Calculations on GeHf3N [Cmcm] with r2SCAN yield a second-order elastic constant C11 of 281 GPa, a second-order elastic constant C12 of 137 GPa, a second-order elastic constant C13 of 123 GPa, a second-order elastic constant C22 of 253 GPa, a second-order elastic constant C23 of 117 GPa and a second-order elastic constant C33 of 351 GPa.
With r2SCAN, we obtain for IrP2RhSr [P3_221] a V/N of 18.5 Å³/atom.
With r2SCAN+rVV10 shifted to the HSE06 gap, we obtain for C6H5CuN4O2S [P2_1/c] a calculated excess of the optical onset over the energy gap of 0.19 eV, an optical absorption edge at 10 μm⁻¹ (direct transitions only) of 3.25 eV, an α at 589 nm (direct transitions only) of 0.00 per μm and an ideal solar cell efficiency for a 0.5 μm thick absorber with direct absorption only of 13.7 %.
Calculations on TlCaCrCl6 [P-31c] with r2SCAN+U+rVV10 yield an effective hole mass parallel to the ab plane of 0.80 m₀ and a hole effective mass along the c axis of 0.65 m₀.
With r2SCAN, we obtain for AlNZr6 [R-3] a modulus of elasticity in shear of 44.4 GPa, a Young's modulus of elasticity of 118 GPa, a transverse contraction ratio of 0.33, a crystal density of 6.10 g/cm3, a bulk modulus B of 112 GPa and an elastic anisotropy (universal index) of 1.2.
Calculations on Co2PdRh [P4/mmm] with r2SCAN yield a ΔHf of 0.02 eV/atom.
With r2SCAN, we obtain for PtSi3Y2 [Imm2] a mean imaginary dielectric constant ε₂ due to interband transitions at wavelengths of 800 to 2500 nm of 28.
Calculations on Sc2MgHfAs4 [P2/m] with r2SCAN yield a mean Bader effective charge QB of Sc of 1.68 e, a mean Bader effective charge QB of Mg of 1.67 e, a mean Bader effective charge QB of Hf of 1.88 e and a mean Bader effective charge QB of As of -1.73 e.
With r2SCAN, we obtain for Al4Ge2IrY2 [I4/mmm] a modulus of elasticity in shear of 66.8 GPa, a Young's modulus of elasticity of 164 GPa, a transverse contraction ratio of 0.23, a crystal density of 5.98 g/cm3, a bulk modulus B of 101 GPa and an elastic anisotropy (universal index) of 0.13.
With r2SCAN, we obtain for HMg2N [I4_1/amd] an electron effective mass of 0.35 m₀.
With r2SCAN+rVV10, we obtain for Li4Ba3Sb4 [Immm] an ωp of 0.69 eV, a root-mean-square Fermi velocity of 2.80 ×10⁵ m/s, a ρλ of 315 ×10⁻¹⁶ Ω m², a lowest Drude plasma frequency of 0.16 eV, a plasma frequency along the direction where it is highest of 1.00 eV and a resistivity × MFP along the best axis of 157 ×10⁻¹⁶ Ω m².
With r2SCAN+rVV10, we obtain for C16H14N2O3S [P-1] an electron effective mass of 5.20 m₀.
With r2SCAN+rVV10, we obtain for Ag8AuTe6 [R-3] a first-neighbor distance r(Ag–Te) of 2.78 Å, a first-neighbor distance r(Ag–Ag) of 2.80 Å and a first-neighbor distance r(Au–Te) of 2.89 Å.
With r2SCAN, we obtain for CaMg5Y4 [P4/mmm] a magnetic polarization J of 0.011 T and a degree of spin polarisation at the Fermi energy of -4 %.
Calculations on Li2BaPu2O7 [I4/mmm] with r2SCAN yield an electron DOS effective mass of 9.4 m₀, a CB effective density of states at 300 K of 7.3e+20 cm^-3, an E(next same-spin CB) − E(lowest CB) of 0.09 eV, an effective mass (holes) of 6.7 m₀, a hole density-of-states effective mass of 10 m₀ and a Nv at 300 K of 8.2e+20 cm^-3.
With r2SCAN+U, we obtain for Tl-1212 Ba2Cu2O7PrTl a mean Bader effective charge QB of Tl of 1.36 e, a mean Bader effective charge QB of Ba of 1.56 e, a mean Bader effective charge QB of Pr of 2.20 e, a mean Bader effective charge QB of Cu of 1.08 e and a mean Bader effective charge QB of O of -1.26 e.
Calculations on Hf2PdAu3 [P4mm] with r2SCAN (remark: metallic, and in good metals electrons carry most of the heat) yield a carrier thermal conductivity at 300 K according to the Wiedemann–Franz law of 36 W/m·K, a Pugh's ratio B/G of 2.67, a compressional wave velocity of 4.03 km/s, a sound velocity vT (shear mode) of 2.01 km/s, an average acoustic velocity of 2.26 km/s, a characteristic Debye temperature Θ of 257 K and a lower limit of lattice thermal conductivity of 0.65 W/m·K.
With r2SCAN, we obtain for Y2Mg [P4/mmm] a number of electrons per f.u. not assigned to any atom of 0.17.
With r2SCAN+rVV10, we obtain for La3PTe2 [C2/c] a density of states at the Fermi level with spin-orbit coupling of 0.48 per eV per atom.
With r2SCAN, we obtain for CoPtRh3 [Cmcm] a ΔHf of 0.00 eV/atom.
With r2SCAN+U, we obtain for MnO24P6Sb3 [P1] a n(Mn 3d) per atom summed over filled states of 4.8, a barycentre of the filled part of the Mn 3d band referenced to the valence band edge Ev of -3.66 eV, a n(Sb 5s) per atom summed over filled states of 0.6, a barycentre of the filled part of the Sb 5s band referenced to the valence band edge Ev of -11.56 eV, a n(Sb 5p) per atom summed over filled states of 1.1 and a barycentre of the filled part of the Sb 5p band referenced to the valence band edge Ev of -8.14 eV.
With r2SCAN shifted to the HSE06 gap, we obtain for Ag2F6Sr [Cmcm] a refractive index extrapolated to infinite wavelength of 1.65, a high-frequency dielectric constant ε∞ of 2.72, a real part of the complex refractive index at 589 nm of 1.71, a static electronic birefringence of 0.165, a birefringence at a wavelength of 589 nm of 0.208 and a νd of 11.
With r2SCAN shifted to the HSE06 gap + SOC, we obtain for AsBiCaMg2 [P3m1] a refractive index extrapolated to infinite wavelength of 3.12, a high-frequency dielectric constant ε∞ of 9.75, a real part of the complex refractive index at 589 nm of 3.99, a static electronic birefringence of 0.111, a birefringence at a wavelength of 589 nm of 0.037 and an optical absorption edge at 1 μm⁻¹ (direct transitions only) of 1.28 eV.
Calculations on O4VY [P4/nbm] with r2SCAN yield a bulk modulus B of 153 GPa. As measured, O4VY (I41/amd) has a bulk modulus of 138 GPa.
Calculations on Ba4In6Bi7 [Im-3m] with r2SCAN+rVV10 yield an ε2^inter(3 eV) of 15 and an ε2^inter(5 eV) of 4.0.
With r2SCAN+rVV10, we obtain for CuSbSe3 [Cmc2_1] a mean imaginary dielectric constant ε₂ due to interband transitions at wavelengths of 800 to 2500 nm of 22.
Calculations on SrTaO2N [Ima2] with r2SCAN yield an electron effective mass along [100] of 0.32 m₀, an electron effective mass along b of 0.49 m₀ and an effective mass of electrons along the crystallographic c axis of 1.5 m₀.
With r2SCAN, we obtain for NbFe4In [F-43m] a reflectance at a wavelength of 450 nm of 53 %, a reflectance at a wavelength of 550 nm of 55 %, a reflectance at a wavelength of 633 nm of 55 % and a reflectance at a wavelength of 650 nm of 55 %.
With r2SCAN, we obtain for Sn4Th5 [P6_3/mcm] a σ_abs/V for a small spherical nanoparticle in water at λ = 400–700 nm of 14 μm²/μm³ and a σ_abs/V for a small spherical nanoparticle in water at λ = 700–1350 nm of 4.2 μm²/μm³.
With r2SCAN, we obtain for Ga5In4Sn2 [P2/m] an average Bader volume per In atom of 25.0 Å3, an average Bader volume per Ga atom of 20.7 Å3 and an average Bader volume per Sn atom of 29.4 Å3.
With r2SCAN, we obtain for Sr3AgAl3 [C2/m] a n(Ag 4d) per atom summed over filled states of 9.8, an occupied Ag 4d band center relative to the Fermi level of -5.00 eV, a n(Al 3p) per atom summed over filled states of 2.9 and an occupied Al 3p band center relative to the Fermi level of -1.52 eV.
Calculations on Ca10AlTi8TaSi10O50 [P-1] with r2SCAN yield a ΔHf of -3.31 eV/atom.